Computed values

According to PET-OMat-S (machine-learned potential), intermetallic Sr4IrAu (space group P4/mmm, #123) (remark: without LO-TO splitting) has a highest zone-center phonon of 142 cm-1.

According to PBEsol, Zr3Se2 (space group I4/mmm) (remark: without LO-TO splitting) has a highest zone-center phonon of 244 cm-1.

According to SevenNet-l3i5 (machine-learned potential), CaAlAsO (space group P63mc, #186) (remark: without LO-TO splitting) has a highest zone-center phonon of 702 cm-1.

At the PET-OMat-S (machine-learned potential) level, Zr5FeZn4 (space group P4/mmm) (remark: without LO-TO splitting) shows a highest zone-center phonon of 212 cm-1.

According to PBEsol, the barium silver arsenide BaAg4As2 (space group P42/mnm, #136) (remark: without LO-TO splitting) has a highest zone-center phonon of 171 cm-1.

According to MACE-MPA-0 (machine-learned potential), Ti4CuZn (space group P4/mmm) (remark: without LO-TO splitting) has a highest zone-center phonon of 260 cm-1.

At the PBEsol level, RuNiCu2 (space group R3m) (remark: without LO-TO splitting) shows a highest zone-center phonon of 284 cm-1.

At the PBEsol level, ScPt3Al2 (space group P63/mmc) (remark: without LO-TO splitting) shows a highest zone-center phonon of 334 cm-1.

According to r2SCAN, Ti2NiZn5 (space group I4/mmm) (remark: without LO-TO splitting) has a highest zone-center phonon of 314 cm-1.

According to PBEsol, SrRu2GeAs (space group I4mm, #107) (remark: without LO-TO splitting) has a highest zone-center phonon of 281 cm-1.

According to PBEsol, In5Sn2Bi4 (space group P2/m) (remark: without LO-TO splitting) has a highest zone-center phonon of 120 cm-1.

At the MACE-MPA-0 (machine-learned potential) level, Cr2NbMoN4 (space group P3m1) (remark: without LO-TO splitting) shows a highest zone-center phonon of 569 cm-1.

According to MEAM (force field), intermetallic TiPt2 (space group Immm, #71) (remark: without LO-TO splitting) has a highest zone-center phonon of 283 cm-1.

At the PBEsol level, intermetallic Y2RuNi (space group P4/mmm, #123) (remark: without LO-TO splitting) shows a highest zone-center phonon of 223 cm-1.

According to MACE-MPA-0 (machine-learned potential), half-Heusler ZrNiGe (space group F-43m, #216) (remark: without LO-TO splitting) has a highest zone-center phonon of 232 cm-1.

At the PET-MAD-S 1.6 (machine-learned potential) level, Mg2Au4AgAl (space group R-3m) (remark: without LO-TO splitting) shows a highest zone-center phonon of 260 cm-1.